At the RPBE on rescaled r2SCAN geometries level, a freestanding 1.12 nm thick membrane with (100) surface orientation, made of platinum monosilicide (space group No. 62) ([010] transport at 300 K, 16 atomic layers, two Si-terminated surfaces with an as-cut outer Si–Pt interlayer distance of 0.96 Å) (remark: not checked against measurements) shows a ballistic conductance per width (Fermi level shifted by -0.2 eV) of 6.54 G₀/nm, a ballistic conductance per width (Fermi level shifted by -0.1 eV) of 6.22 G₀/nm, a ballistic conductance per width (Fermi level shifted by +0.1 eV) of 5.75 G₀/nm and a ballistic conductance per width (Fermi level shifted by +0.2 eV) of 5.37 G₀/nm.
According to PBE0-D3(BJ)//ωB97X-D3(BJ), the dipolar dissociation (DD) channel e⁻ + SiHF2Br → H⁻ + [SiF2Br]⁺ + e⁻ (gas phase) (remark: not checked against measurements) has a thermochemical threshold energy at 0 K of 11.76 eV.
According to DFT-HSE06, Si-site Os in β-trisilicon tetranitride (space group No. 176) (net magnetization 2 μB (q = +2), 1 μB (q = +1)) (remark: the spin is unsure; such values missed their lab check) has a relaxation energy (charge +2, from the geometry of charge +1) of 0.53 eV, a Huang Rhys factor (charge +2, from the geometry of charge +1) of 6.9, an effective phonon energy (charge +2, along the +2/+1 configuration coordinate) of 62 meV, a relaxation energy (charge +1, from the geometry of charge +2) of 0.55 eV, a Huang Rhys factor (charge +1, from the geometry of charge +2) of 7.0 and an effective phonon energy (charge +1, along the +2/+1 configuration coordinate) of 64 meV.
At the r2SCAN+rVV10 level, a C atom (bonded to 2 O and C, and to Mo of the surface) of intact adsorbed tBuCOOH on bare Mo(110) (coverage 0.89 per nm²) shows a bond length C-O of 1.44 Å, a bond length C-C of 1.53 Å, a bond length C-Mo (to the surface) of 2.17 Å and a height above the adsorbate-free surface's top heavy atom of 2.1 Å.